Relaxed structures from a DFT study of interstitial Zn at the As core of the 90° Shockley partial in AlAs (F-43m)

They can include metastable forms and reference structures, such as a clean host or a free molecule. Learned potentials proposed many of the starting structures, and made any amorphous part.

The defect in the dipole's cell (Al288As288Zn, charge +2), relaxed in r2SCAN:
577
Lattice="19.6482 -19.728 0.0167 22.0094 19.728 -0.0284 0 0 16.0645" pbc="T T T"
Al 22.734 -16.028 0.012
As 15.681 -13.555 0.01
Al 18.01 -12.734 0.011
As 10.991 -10.259 0.023
As 17.977 -10.271 0.007
Al 20.299 -9.457 0.006
As 20.336 -6.991 0.006
As 27.231 -7.007 0.005
Al 22.65 -6.171 0.008
Al 29.542 -6.23 0.024
Al 8.612 -6.12 0.017
As 29.612 -3.756 0.023
As 36.282 -3.799 -0.006
As 8.518 -3.666 0.017
As 22.786 -3.702 0.004
Al 3.816 -2.862 0.01
Al 18.2 -2.87 0.003
Al 25.1 -2.873 0.007
Al 1.101 0.416 0.013
Al 7.929 0.402 0.038
As 35.477 2.834 0.01
As 21.195 2.879 -0.005
Al 23.515 3.729 0.004
Al 37.807 3.712 -0.014
Al 16.683 3.758 0
As 30.656 6.125 0.04
As 16.755 6.198 0.007
As 23.637 6.179 0
Al 19.047 7.006 0.002
Al 25.965 7 0.008
Al 32.996 6.984 0.006
As 12.159 9.413 -0.008
As 19.069 9.455 0.007
As 26.002 9.458 0.001
Al 14.46 10.208 0.028
Al 21.367 10.286 -0.002
Al 28.329 10.288 0.014
As 21.326 12.744 -0.007
As 28.3 12.749 -0.005
Al 16.726 13.479 -0.002
Al 23.634 13.57 -0.011
As 23.513 16.028 -0.024
Al 18.89 16.829 -0.022
As 3.436 -0.417 0.07
Al 30.647 3.65 0.104
As 14.436 12.658 0.075
Al 31.931 -3.02 0.231
Al 13.975 0.614 0.251
As 32.482 -0.613 0.742
Al 11.647 0.603 1.362
As 34.782 -0.616 1.753
As 12.257 -3.574 1.858
As 28.857 -0.476 1.942
Al 24.36 0.438 1.944
As 10.968 2.93 1.92
As 16.978 -16.843 2.013
Al 19.294 -16.016 2.017
As 19.174 -13.559 2.015
As 26.065 -13.529 1.99
Al 14.484 -12.755 2.02
Al 21.486 -12.742 2.013
As 14.476 -10.275 2.014
As 21.45 -10.28 2.011
As 28.338 -10.283 1.996
Al 23.755 -9.46 2.011
Al 30.654 -9.537 2.008
Al 9.832 -9.391 2.035
Al 16.813 -9.448 2.017
As 30.647 -7.098 2.014
As 16.853 -6.978 2.021
As 23.787 -6.997 2.008
As 9.842 -6.902 2.023
Al 19.187 -6.164 2.015
Al 26.093 -6.197 2.006
Al 12.192 -6.057 1.953
As 5.031 -3.668 2.026
As 19.325 -3.699 2.018
As 26.2 -3.728 2.001
Al 35.159 -3.049 2.018
Al 21.655 -2.862 2.004
Al 28.504 -2.935 2.015
Al 14.695 -2.817 1.985
As 22.022 -0.412 1.987
Al 17.54 0.412 2.031
Al 39.323 0.434 1.969
As 4.226 2.868 1.999
As 17.767 2.87 2.007
As 24.697 2.881 1.994
Al 34.211 3.598 2.021
Al 6.489 3.75 1.963
Al 20.063 3.711 2.008
Al 27.061 3.697 2.004
Al 13.233 3.789 1.97
As 34.152 6.089 2.003
As 13.297 6.225 2.005
As 20.179 6.166 2.01
As 27.145 6.158 2.01
Al 8.714 7 1.956
Al 15.602 6.983 2.014
Al 22.484 7.006 2.01
As 15.615 9.428 2.032
As 22.524 9.464 2.008
As 29.517 9.455 2.022
Al 17.909 10.251 2.015
Al 24.84 10.295 2.008
As 17.871 12.705 2.016
As 24.812 12.757 2.001
Al 20.161 13.548 2.002
Al 27.133 13.598 2.005
As 20.04 16.006 1.987
Al 22.328 16.85 1.983
As 21.987 19.304 1.985
Al 32.939 -6.318 2.122
Al 7.357 -2.79 2.059
As 15.271 -0.423 2.063
Al 4.642 0.422 2.054
Al 29.491 6.975 2.051
As 7.022 -0.343 2.178
As 31.773 2.788 2.155
As 32.899 -3.878 2.262
Al 31.091 0.422 2.469
As 11.794 -0.389 3.676
Al 11.199 -2.76 3.928
As 38.114 -0.424 3.918
Al 27.71 0.435 3.887
Al 35.744 0.423 3.889
Al 9.865 3.778 3.95
As 20.442 -16.853 4.023
Al 22.745 -16.028 4.026
As 15.679 -13.563 4.022
As 22.629 -13.57 4.021
Al 24.928 -12.752 4.013
Al 18.008 -12.741 4.021
As 10.993 -10.269 4.035
As 17.979 -10.278 4.02
As 24.884 -10.296 4.014
Al 20.3 -9.462 4.017
Al 27.187 -9.509 4.005
Al 13.319 -9.396 4.014
As 27.189 -7.062 4.01
As 20.339 -6.998 4.016
As 13.337 -6.908 3.993
Al 29.505 -6.354 4.019
Al 22.65 -6.174 4.009
Al 15.694 -6.122 4.026
Al 8.686 -6.002 4.034
As 29.502 -3.928 3.998
As 36.288 -3.775 4.048
As 15.798 -3.656 4.035
As 22.781 -3.709 4.007
As 8.714 -3.488 4.038
Al 3.795 -2.872 4.025
Al 18.173 -2.852 4.019
Al 25.089 -2.886 3.992
As 3.441 -0.421 4.017
As 25.413 -0.429 3.979
Al 1.123 0.422 3.998
Al 14.088 0.391 4.037
Al 20.902 0.43 4.017
As 28.221 2.848 4.029
As 14.324 2.862 3.964
As 21.208 2.878 4.013
As 35.456 2.863 4.009
As 7.564 3.012 3.997
Al 16.617 3.687 4.005
Al 23.528 3.724 3.997
Al 37.802 3.705 3.987
As 16.722 6.145 4.02
As 9.858 6.226 3.959
As 23.651 6.181 4.013
Al 12.156 7.005 4.006
Al 19.02 6.975 4.014
Al 25.979 7.011 4.013
Al 32.998 6.972 4.018
As 12.154 9.444 4.013
As 19.055 9.43 4.018
As 26.025 9.478 4.013
Al 14.467 10.199 4.046
Al 21.354 10.273 4.014
Al 28.356 10.328 4.022
As 21.317 12.731 4.009
As 28.362 12.812 4.008
Al 16.727 13.495 4.032
Al 23.623 13.561 4.006
As 23.498 16.017 3.993
Al 18.886 16.85 3.985
As 18.573 -0.411 4.079
Al 30.634 3.644 4.146
As 30.652 6.119 4.082
As 14.453 12.637 4.088
Al 31.716 -3.051 4.26
Al 8.043 0.611 4.269
As 31.209 -0.627 4.792
Al 10.366 0.6 5.383
As 28.894 -0.63 5.752
As 34.808 -0.48 5.929
Al 39.301 0.422 5.938
Al 24.277 0.492 5.914
As 10.98 2.934 5.936
As 16.959 -16.852 6.024
Al 19.283 -16.026 6.03
As 19.165 -13.566 6.032
As 26.062 -13.528 6.037
Al 21.48 -12.752 6.03
Al 14.52 -12.716 6.03
As 21.441 -10.289 6.028
As 28.341 -10.283 6.014
As 14.492 -10.248 6.019
Al 23.746 -9.474 6.018
Al 30.654 -9.524 6.039
Al 9.833 -9.395 6.042
Al 16.827 -9.44 6.026
As 30.652 -7.08 6.041
As 16.865 -6.978 6.021
As 23.769 -7.012 6.019
As 9.842 -6.906 6.038
Al 19.196 -6.166 6.021
Al 26.075 -6.238 6.011
Al 12.189 -6.057 6.022
As 26.17 -3.776 5.998
As 5.008 -3.699 6.024
As 19.327 -3.705 6.018
As 12.247 -3.571 6.022
Al 28.476 -3.046 5.985
Al 21.654 -2.876 6.004
Al 35.137 -2.946 6.036
Al 7.322 -2.806 6.029
As 22.014 -0.423 6.03
As 4.216 2.874 6.025
As 17.741 2.866 6.019
As 24.681 2.904 6.026
Al 6.489 3.749 6.03
Al 13.265 3.721 5.98
Al 20.048 3.703 6.011
Al 27.042 3.719 6.009
Al 34.288 3.71 6.049
As 13.291 6.174 6
As 20.17 6.16 6.021
As 27.135 6.174 6.029
As 34.2 6.169 6.025
Al 8.716 6.994 5.979
Al 15.592 6.967 6.029
Al 22.477 7 6.015
As 22.519 9.457 6.02
As 29.513 9.469 6.037
Al 17.909 10.236 6.027
Al 24.836 10.283 6.019
As 17.879 12.688 6.028
As 24.802 12.742 6.012
Al 20.162 13.553 6.015
Al 27.122 13.576 6.01
As 20.039 16.016 5.997
Al 22.33 16.857 5.999
As 22.001 19.315 5.974
Al 32.953 -6.311 6.107
Al 14.657 -2.793 6.061
As 6.749 -0.409 6.103
Al 4.475 0.412 6.062
Al 17.365 0.422 6.069
Al 29.48 6.996 6.064
As 15.611 9.415 6.051
As 32.918 -3.866 6.189
As 14.988 -0.348 6.185
As 31.951 2.842 6.169
Al 32.605 0.47 6.478
As 10.22 -0.405 7.681
Al 10.836 -2.783 7.936
As 25.548 -0.391 7.916
Al 35.963 0.403 7.891
Al 28.014 0.45 7.852
As 20.433 -16.855 8.041
Al 22.734 -16.028 8.044
As 15.682 -13.554 8.042
As 22.631 -13.564 8.039
Al 18.011 -12.734 8.042
Al 24.921 -12.712 8.031
As 17.976 -10.27 8.039
As 24.895 -10.255 8.03
Al 20.298 -9.459 8.035
Al 27.21 -9.484 8.022
Al 13.328 -9.422 8.032
As 13.367 -6.951 8.008
As 20.332 -6.992 8.037
As 27.24 -7.012 8.017
Al 29.56 -6.258 8.045
Al 22.646 -6.182 8.022
Al 8.612 -6.12 8.049
Al 15.715 -6.147 8.031
As 29.633 -3.784 8.01
As 36.279 -3.797 8.026
As 8.518 -3.666 8.05
As 15.846 -3.691 8.027
As 22.759 -3.707 8.029
Al 3.816 -2.862 8.042
Al 18.197 -2.869 8.03
Al 25.064 -2.917 7.954
As 18.57 -0.426 8.024
As 38.26 -0.434 7.978
Al 1.101 0.417 8.045
Al 20.868 0.442 8.007
As 35.479 2.837 8.039
As 7.627 2.877 8.011
As 21.188 2.885 8.027
As 28.257 2.876 8.005
As 14.403 3.012 8.015
Al 23.502 3.741 8.019
Al 37.81 3.714 8.017
Al 9.883 3.761 7.95
Al 16.682 3.759 8.03
As 9.855 6.207 7.982
As 16.754 6.199 8.039
As 23.634 6.187 8.03
Al 12.162 6.971 8.01
Al 19.046 7.006 8.032
Al 25.964 7.001 8.034
Al 32.999 6.986 8.035
As 12.159 9.413 8.02
As 19.068 9.456 8.038
As 26.002 9.458 8.033
Al 21.367 10.287 8.029
Al 28.329 10.288 8.044
As 21.325 12.745 8.025
As 28.3 12.749 8.027
Al 16.726 13.48 8.03
Al 23.633 13.571 8.021
As 23.513 16.028 8.008
Al 18.889 16.829 8.01
As 10.991 -10.258 8.055
As 3.436 -0.416 8.103
Al 7.928 0.402 8.07
Al 30.66 3.653 8.124
As 30.657 6.127 8.073
Al 14.461 10.207 8.059
As 14.436 12.657 8.104
Al 31.946 -3.03 8.254
Al 13.973 0.614 8.282
As 32.466 -0.613 8.761
Al 11.647 0.603 9.394
As 34.769 -0.612 9.788
As 12.258 -3.574 9.891
As 16.979 -16.841 10.045
Al 19.296 -16.014 10.05
As 19.175 -13.557 10.048
As 26.065 -13.528 10.022
Al 21.488 -12.742 10.046
As 14.477 -10.273 10.046
As 21.449 -10.278 10.043
As 28.34 -10.283 10.029
Al 23.757 -9.468 10.043
Al 30.659 -9.546 10.041
Al 16.814 -9.447 10.049
As 30.653 -7.105 10.047
As 23.775 -6.991 10.041
Al 26.104 -6.316 10.038
Al 19.187 -6.165 10.046
Al 12.193 -6.056 9.985
As 26.19 -3.745 10.033
Al 28.615 -3.051 10.045
Al 21.643 -2.865 10.035
Al 14.696 -2.816 10.018
Zn 26.478 -1.262 10.02
As 28.892 -0.507 9.961
As 21.983 -0.41 10.018
Al 39.324 0.436 10
Al 24.258 0.524 9.969
As 4.226 2.869 10.031
As 10.968 2.93 9.952
As 17.764 2.871 10.039
As 24.692 2.923 10.023
Al 6.489 3.749 9.995
Al 20.056 3.717 10.041
Al 27.07 3.706 10.03
Al 13.233 3.79 10.002
As 34.155 6.096 10.036
As 13.297 6.226 10.037
As 20.177 6.17 10.042
As 27.144 6.163 10.04
Al 8.715 6.998 9.989
Al 15.603 6.983 10.047
Al 22.48 7.011 10.041
As 22.522 9.467 10.04
Al 17.909 10.251 10.047
Al 24.839 10.296 10.04
As 17.87 12.706 10.048
As 24.812 12.757 10.033
Al 20.16 13.548 10.034
Al 27.133 13.598 10.037
As 20.039 16.006 10.019
Al 22.328 16.85 10.015
As 21.988 19.304 10.017
Al 14.489 -12.752 10.052
Al 9.832 -9.39 10.067
As 16.853 -6.977 10.053
As 9.842 -6.901 10.055
As 5.031 -3.668 10.058
As 19.318 -3.698 10.05
Al 35.159 -3.047 10.051
Al 7.358 -2.79 10.091
As 15.268 -0.422 10.097
Al 4.643 0.422 10.086
Al 17.535 0.413 10.065
Al 34.232 3.608 10.053
Al 29.493 6.977 10.083
As 15.615 9.428 10.064
As 29.517 9.456 10.054
Al 32.947 -6.324 10.154
As 7.022 -0.343 10.21
As 31.783 2.809 10.192
As 32.898 -3.882 10.293
Al 31.183 0.445 10.554
As 11.794 -0.389 11.709
As 38.116 -0.424 11.948
Al 35.75 0.425 11.927
Al 24.928 -12.753 12.047
As 24.883 -10.295 12.049
Al 27.19 -9.522 12.043
Al 13.32 -9.394 12.047
As 20.336 -6.998 12.05
As 13.337 -6.907 12.026
As 22.755 -3.71 12.043
Al 11.199 -2.759 11.96
As 3.442 -0.421 12.049
As 25.373 -0.381 12.038
Al 1.124 0.422 12.03
Al 27.752 0.476 11.985
As 14.323 2.862 11.997
As 21.202 2.884 12.045
As 35.46 2.865 12.045
As 7.564 3.012 12.029
Al 16.616 3.688 12.04
Al 23.516 3.736 12.043
Al 37.807 3.707 12.02
Al 9.865 3.777 11.982
As 9.858 6.226 11.992
As 23.648 6.188 12.045
Al 12.156 7.004 12.04
Al 19.02 6.975 12.049
Al 25.978 7.014 12.048
As 26.025 9.48 12.044
Al 21.354 10.273 12.048
As 21.317 12.731 12.042
As 28.362 12.812 12.04
Al 23.623 13.561 12.038
As 23.498 16.017 12.025
Al 18.886 16.849 12.017
As 20.443 -16.852 12.056
Al 22.746 -16.028 12.059
As 15.68 -13.562 12.055
As 22.629 -13.569 12.054
Al 18.01 -12.74 12.055
As 10.994 -10.267 12.068
As 17.979 -10.278 12.053
Al 20.299 -9.463 12.053
As 27.197 -7.065 12.065
Al 29.523 -6.381 12.062
Al 22.646 -6.182 12.059
Al 15.695 -6.122 12.059
Al 8.686 -6.002 12.067
As 29.516 -3.952 12.078
As 36.286 -3.774 12.08
As 15.799 -3.655 12.068
As 8.714 -3.488 12.071
Al 3.795 -2.871 12.057
Al 18.173 -2.851 12.058
Al 25.053 -2.921 12.102
As 18.569 -0.409 12.113
Al 14.088 0.391 12.071
Al 20.891 0.44 12.068
As 28.228 2.875 12.062
As 16.722 6.145 12.053
As 30.654 6.127 12.117
Al 33.002 6.976 12.053
As 12.154 9.444 12.05
As 19.055 9.43 12.051
Al 14.468 10.198 12.079
Al 28.356 10.329 12.054
As 14.453 12.637 12.124
Al 16.728 13.494 12.065
Al 30.652 3.656 12.194
Al 31.732 -3.059 12.299
Al 8.043 0.611 12.302
As 31.202 -0.636 12.846
Al 10.366 0.6 13.415
As 28.893 -0.626 13.826
As 34.81 -0.482 13.959
Al 39.304 0.422 13.969
As 10.98 2.934 13.969
As 24.681 2.907 14.05
Al 13.265 3.721 14.014
As 13.292 6.174 14.034
Al 8.716 6.994 14.012
As 24.802 12.741 14.044
Al 20.162 13.553 14.048
Al 27.122 13.575 14.043
As 20.039 16.016 14.029
Al 22.33 16.857 14.031
As 22.004 19.315 14.005
As 16.96 -16.852 14.058
Al 19.284 -16.026 14.063
As 19.165 -13.566 14.065
As 26.062 -13.528 14.07
Al 21.48 -12.751 14.064
Al 14.52 -12.716 14.064
As 21.441 -10.288 14.062
As 28.341 -10.283 14.053
As 14.493 -10.248 14.051
Al 23.746 -9.473 14.057
Al 30.654 -9.524 14.079
Al 9.833 -9.394 14.076
Al 16.827 -9.44 14.06
As 30.651 -7.081 14.095
As 16.866 -6.977 14.053
As 23.769 -7.011 14.062
As 9.842 -6.905 14.071
Al 32.953 -6.311 14.144
Al 19.197 -6.165 14.06
Al 26.074 -6.234 14.069
Al 12.19 -6.057 14.055
As 26.166 -3.77 14.074
As 5.008 -3.699 14.056
As 19.33 -3.704 14.053
As 12.248 -3.571 14.055
Al 28.473 -3.046 14.054
Al 21.657 -2.873 14.069
Al 35.138 -2.948 14.072
Al 7.322 -2.807 14.062
Al 14.658 -2.794 14.095
As 6.749 -0.409 14.135
As 22.026 -0.421 14.054
Al 4.476 0.412 14.095
Al 17.367 0.422 14.109
Al 24.296 0.492 14.146
As 4.216 2.874 14.057
As 17.742 2.866 14.052
Al 6.489 3.749 14.063
Al 20.049 3.703 14.052
Al 27.04 3.725 14.063
Al 34.289 3.709 14.086
As 20.171 6.16 14.055
As 27.135 6.179 14.061
As 34.2 6.169 14.06
Al 15.592 6.967 14.063
Al 22.478 6.999 14.054
Al 29.48 7 14.102
As 15.612 9.415 14.085
As 22.519 9.456 14.054
As 29.513 9.472 14.069
Al 17.909 10.236 14.06
Al 24.836 10.283 14.052
As 17.88 12.687 14.061
As 32.918 -3.865 14.234
As 14.99 -0.348 14.219
As 31.952 2.84 14.211
Al 32.613 0.467 14.531
As 10.221 -0.405 15.714
Al 35.968 0.401 15.922
As 13.367 -6.951 16.041
Al 10.836 -2.783 15.969
As 25.57 -0.426 16
As 38.265 -0.435 16.007
Al 27.945 0.44 15.962
As 7.627 2.877 16.043
As 28.25 2.87 16.04
As 14.404 3.011 16.048
Al 9.882 3.761 15.983
As 9.854 6.206 16.015
Al 12.161 6.971 16.044
As 20.433 -16.855 16.074
As 22.632 -13.564 16.072
Al 24.921 -12.71 16.064
As 24.897 -10.256 16.065
Al 27.207 -9.47 16.059
Al 13.327 -9.422 16.065
Al 15.715 -6.147 16.065
As 15.847 -3.691 16.06
As 18.58 -0.428 16.057
Al 20.888 0.431 16.054
